DFT results

With DFT (r2SCAN), we obtain for Pt2Sn3Sb3 (R-3) a mass density of 8.81 g cm⁻³, a decomposition energy ΔEd (compound minus competing phases) of -10 meV atom⁻¹, a cohesive energy (E_coh) of 3.99 eV atom⁻¹ and an electronic density of states at the Fermi level N(EF) of 0.22 per eV per atom.
Measurements on ZnIn2S4 (Fd-3m) find a density of 4.74 g/cm³ (spinel, prepared at 40 kbar and 670 K, quenched). With DFT (PBE), we obtain for cubic ZIS a mass density of 4.53 g cm⁻³, a decomposition energy ΔEd (compound minus competing phases) of 17 meV atom⁻¹ and a cohesive energy (E_coh) of 3.19 eV atom⁻¹.
Calculations on SrCa2O6 (P-62m) with DFT (r2SCAN) yield a mass density of 3.24 g cm⁻³, a decomposition energy ΔEd (compound minus competing phases) of 134 meV atom⁻¹ and a cohesive energy (E_coh) of 4.55 eV atom⁻¹.
Calculations on NdC4SeI (P-3m1) with r2SCAN+rVV10 yield a mass density of 4.37 g cm⁻³, a decomposition energy ΔEd (compound minus competing phases) of 38 meV atom⁻¹ and an electronic density of states at the Fermi level N(EF) of 0.00 per eV per atom.
With DFT (r2SCAN), we obtain for NbCoB (P-62m) (no spin) a mass density of 8.31 g cm⁻³, a cohesive energy (E_coh) of 6.28 eV atom⁻¹ and an electronic density of states at the Fermi level N(EF) of 0.843 per eV per atom.
Calculations on layered perovskite Ti3La2Ag2O10 with DFT (r2SCAN) yield a mass density of 6.24 g cm⁻³, a decomposition energy ΔEd (compound minus competing phases) of 38 meV atom⁻¹ and a cohesive energy (E_coh) of 6.23 eV atom⁻¹.
Calculations on CuRbCs2O2 (P42/mnm) with r2SCAN+rVV10 yield a mass density of 4.79 g cm⁻³, a decomposition energy ΔEd (compound minus competing phases) of 23 meV atom⁻¹ and a cohesive energy (E_coh) of 3.21 eV atom⁻¹.
With r2SCAN+rVV10, we obtain for Bi3CaO4Br3 (I4mm) a mass density of 7.35 g cm⁻³ and a cohesive energy (E_coh) of 4.00 eV atom⁻¹.
With DFT (PBE), we obtain for Zr4Os3Cl2 (P-4m2) a mass density of 8.81 g cm⁻³, a cohesive energy (E_coh) of 6.74 eV atom⁻¹ and an electronic density of states at the Fermi level N(EF) of 0.29 per eV per atom.
Calculations on KBaBi6 (Fm-3m) with DFT (r2SCAN) yield a mass density of 8.96 g cm⁻³, a decomposition energy ΔEd (compound minus competing phases) of 109 meV atom⁻¹, a cohesive energy (E_coh) of 2.40 eV atom⁻¹ and an electronic density of states at the Fermi level N(EF) of 0.57 per eV per atom.
Calculations on Sn6Rh7Tm4 (Im-3m) with DFT (PBE) yield a mass density of 10.53 g cm⁻³ and an electronic density of states at the Fermi level N(EF) of 0.49 per eV per atom.
Calculations on PtCs2As2 (Cmcm) with DFT (r2SCAN) yield a mass density of 5.57 g cm⁻³, a decomposition energy ΔEd (compound minus competing phases) of -24 meV atom⁻¹ and a cohesive energy (E_coh) of 3.21 eV atom⁻¹.
Calculations on WTaLiO6 (Cmm2) with DFT (r2SCAN) yield a mass density of 7.49 g cm⁻³, a decomposition energy ΔEd (compound minus competing phases) of 53 meV atom⁻¹ and a cohesive energy (E_coh) of 6.46 eV atom⁻¹.
With DFT (PBE), we obtain for RbAlSbCl7 (Cc) a mass density of 2.08 g cm⁻³, a decomposition energy ΔEd (compound minus competing phases) of 9 meV atom⁻¹ and a cohesive energy (E_coh) of 3.15 eV atom⁻¹.
With DFT (r2SCAN), we obtain for AuEuSb (P63/mmc) a mass density of 9.68 g cm⁻³, a decomposition energy ΔEd (compound minus competing phases) of -75 meV atom⁻¹, a cohesive energy (E_coh) of 3.71 eV atom⁻¹ and an electronic density of states at the Fermi level N(EF) of 0.13 per eV per atom.
Calculations on V2CuNaO6 (R-3) with DFT (r2SCAN) yield a mass density of 4.48 g cm⁻³, a decomposition energy ΔEd (compound minus competing phases) of 27 meV atom⁻¹ and a cohesive energy (E_coh) of 5.32 eV atom⁻¹.
With r2SCAN+rVV10, we obtain for SrAg2I4 (R3m) a mass density of 4.99 g cm⁻³, a decomposition energy ΔEd (compound minus competing phases) of 49 meV atom⁻¹ and a cohesive energy (E_coh) of 2.95 eV atom⁻¹.
With r2SCAN+rVV10, we obtain for CrAgCsF6 (Imma) a mass density of 4.73 g cm⁻³, a decomposition energy ΔEd (compound minus competing phases) of 5 meV atom⁻¹, a cohesive energy (E_coh) of 4.04 eV atom⁻¹ and an electronic density of states at the Fermi level N(EF) of 0.65 per eV per atom.
Calculations on Mg4CoNi3Si4 (Pm) with DFT (r2SCAN) yield a mass density of 4.64 g cm⁻³, a decomposition energy ΔEd (compound minus competing phases) of 29 meV atom⁻¹, a cohesive energy (E_coh) of 4.07 eV atom⁻¹ and an electronic density of states at the Fermi level N(EF) of 0.31 per eV per atom.
With DFT (r2SCAN), we obtain for BeNaN (P63/mmc) a mass density of 2.57 g cm⁻³, a decomposition energy ΔEd (compound minus competing phases) of 74 meV atom⁻¹ and a cohesive energy (E_coh) of 3.89 eV atom⁻¹.
Calculations on Rh2LiB2 (Fddd) with DFT (r2SCAN) yield a mass density of 5.78 g cm⁻³, a cohesive energy (E_coh) of 5.30 eV atom⁻¹ and an electronic density of states at the Fermi level N(EF) of 0.185 per eV per atom.
As measured, MnBr2 (hexagonal, P-3m1) has a density of 4.39 g/cm³. Calculations on manganese bromide (MnBr2) (Pnnm) with r2SCAN+U+rVV10 yield a mass density of 4.50 g cm⁻³.
Experimentally, ZrGeTe (P4/nmm) has a density of 7.66 g/cm³ (tetragonal, X-ray density). Calculations on ZrGeTe (P4/nmm) with r2SCAN+rVV10 yield a mass density of 7.07 g cm⁻³, a decomposition energy ΔEd (compound minus competing phases) of -59 meV atom⁻¹, a cohesive energy (E_coh) of 5.10 eV atom⁻¹ and an electronic density of states at the Fermi level N(EF) of 0.18 per eV per atom.
In the lab, Sn2K2O3 (R-3m) shows a density of 3.98 g/cm³ (rhombohedral). With DFT (r2SCAN), we obtain for rhombohedral Sn2K2O3 a mass density of 4.05 g cm⁻³ and a decomposition energy ΔEd (compound minus competing phases) of -65 meV atom⁻¹.